Computed values

r2SCAN predicts that Ba2 Si2 Te1 (111) (Fd-3m, #227) (remark: perhaps lowered by a distortion) has a surface energy of 0.39 J/m².

r2SCAN+U predicts that Mg1 Ni2 O4 (I4_1/amd, #141) has a volume of 10.0 Å³ per atom.

r2SCAN predicts that B1 N1 Zr4 (110) (P-4m2, #115) has a work function of 3.64 eV.

r2SCAN+rVV10 gives Sr9Bi2Te6 (P-3m1) a bulk modulus of 32 GPa.

r2SCAN predicts that Be1 Co3 Ge3 Ni2 (0001) (P6_3/mmc, #194) has a work function of 4.56 eV.

r2SCAN gives Ca9 Ge12 In10 O48 (F222, #22) a formation energy of -2.25 eV per atom.

PBEsol predicts that Be2 Cu3 Hf3 Mn1 (P-62m, #189) has a largest atomic moment of 2.49 μB, a magnetisation of 0.00 T, a size of the spin polarisation at Fermi level of 0.00 % and a lead of parallel spins over the best other order of -6 meV per magnetic atom.

r2SCAN gives TbNiAl2 (Cmcm) a volume of 17.8 Å³ per atom.

r2SCAN+rVV10 gives F1 N1 Zn2 (I-42d, #122) a formation energy of -1.00 eV per atom.

HSE06 gives Se1 Te1 W1 (P-6m2, #187) a theoretical least direct gap of 0.88 eV.

DD-r2SCANH with spin-orbit coupling predicts that Zn23Be2S24 (P1) has a theoretical band gap of 3.49 eV.

r2SCAN gives Si1 Zr1 (I4_1/amd, #141) a bulk modulus of 150 GPa.

r2SCAN gives Hf5 N10 Y4 (001) (C2/m, #12) a work function of 2.81 eV.

r2SCAN gives Ba8 O17 Ti4 (P1, #1) a volume of 17.3 Å³ per atom.

r2SCAN gives Pd13Be11Ga2 (Immm) a magnetic moment of 0.00 μB per atom.

r2SCAN gives Ba2 Ga1 Nb1 O6 (10-11) (P-3m1, #164) (remark: may be polar) a surface energy of 1.26 J/m².

r2SCAN gives As16 Ga15 In1 (10-10) (P3m1, #156) a surface energy of 0.59 J/m².

r2SCAN predicts that Be1 In2 O4 (Pnma, #62) has a bulk modulus of 163 GPa.

r2SCAN gives the (010) surface of Sc9Rh12Hg5 (Cmmm) (remark: on (010), O next to Hg, H to Rh) an energy of H2O's fragments side by side in r2SCAN of 1.14 eV.

r2SCAN predicts that Pd5Au4Sn (Cmmm) has a volume of 16.4 Å³ per atom.

HSE06 predicts that Ag1 Cu1 N2 Se2 Th2 (Pccm, #49) has a magnetic moment of 0.00 μB per atom.

the study of a defect in DD-RSH-CAM (with r2SCAN+rVV10's lattice and size correction) gives an interstitial H atom (H_i) in Al4 As1 Sb3 (P-43m, #215) a formation energy of interstitial H⁺ at the valence-band top, from H2 gas, by DD-RSH-CAM of 1.05 eV.

r2SCAN gives Ba3 O9 Sc4 (R-3, #148) a bulk modulus of 132 GPa.

r2SCAN predicts that Be1 N2 Si1 (P-4m2, #115) has a density of 3.26 g/cm³ and a cohesive energy of 5.89 eV/atom. As measured, Be1 N2 Si1 (wurtzite, P63mc) has a density of 3.12 g/cm³ (pycnometric).